First-principles data

BaSrLi2S2F2 in P4mm
functional: PBEsol
shear modulus (Hill average): 30.24 GPa
Young's modulus (Hill average): 75.82 GPa
elastic constant C11: 106.0 GPa
elastic constant C12: 19.86 GPa
elastic constant C13: 36.11 GPa

monoclinic PbH₄O₂Br₂ in C2/m
functional: SG4
remark: without LO-TO splitting
highest zone-center phonon frequency: 3510 cm⁻¹